When Heᵢ in V₂O₅ (Pnma, No. 62) is calculated with r²SCAN, the E_b of one added He atom is -0.36 eV, the ΔV_rel(He_i) is 14.3 Å³ and the He-induced change in net cell magnetic moment (one atom added) is 0.00 Bohr magnetons. We ran r²SCAN on Heᵢ in Sr₂EuBiO₆ (P2₁/c, No. 14) (remark: in a cell of 20 atoms) and found that its E_b of one added He atom is -1.14 eV and its ΔV_rel(He_i) is 4.2 Å³.